[LAK on r2SCAN geometries] amorphous InGaZnO4 (cooled at 270 K/ps), O atom (bonded to 1 In, 1 Ga and 1 Zn; 3.82 Å from the defect) at interstitial H (charge +1; as a hydroxyl; nearest metals Zn at 2.4 Å, In at 2.6 Å, Ga at 2.6 Å, In at 2.8 Å and In at 2.9 Å) (remark: such values missed their lab check; a learned potential made the glass): C_Q (e²qQ/h) of ¹⁷O = -4.96 MHz